Computed values

At the r²SCAN+rVV10 level, CsRb2I3 (P-3m1) shows a nearest neighbours (Rb–I) of 3.66 Å and a nearest neighbours (Cs–I) of 3.81 Å.
According to r²SCAN+rVV10, C6H6AgLiN4 (P21/c) has a nearest neighbours (C–H) of 1.09 Å, a nearest neighbours (C–N) of 1.15 Å, a nearest neighbours (Li–N) of 2.00 Å and a nearest neighbours (Ag–C) of 2.04 Å.
At the r²SCAN+rVV10 level, SrHgPaCl6 (P-31c) shows a nearest neighbours (Pa–Cl) of 2.66 Å, a nearest neighbours (Sr–Cl) of 2.90 Å and a nearest neighbours (Hg–Cl) of 3.44 Å.
According to r²SCAN+U, CuTi(PO4)2 (P1) has a nearest neighbours (P–O) of 1.48 Å, a nearest neighbours (Ti–O) of 1.85 Å and a nearest neighbours (Cu–O) of 1.90 Å.
At the r2SCAN level, Mg3Pt12Cu (P4/mmm) shows a nearest neighbours (Pt–Cu) of 2.73 Å, a nearest neighbours (Pt–Pt) of 2.73 Å and a nearest neighbours (Mg–Pt) of 2.77 Å.
At the r2SCAN level, TaVW4Mo2 (P-4m2) shows a nearest neighbours (V–Mo) of 2.72 Å, a nearest neighbours (V–W) of 2.72 Å, a nearest neighbours (W–Mo) of 2.72 Å, a nearest neighbours (W–W) of 2.72 Å and a nearest neighbours (Ta–Mo) of 2.75 Å.
At the r²SCAN+rVV10 level, RbCr5Te8 (C2/m) shows a nearest neighbours (Cr–Te) of 2.70 Å and a nearest neighbours (Rb–Te) of 3.77 Å.
According to r2SCAN, CaPdAl3 (P2_1/m) has a nearest neighbours (Pd–Al) of 2.47 Å and a nearest neighbours (Ca–Pd) of 3.08 Å.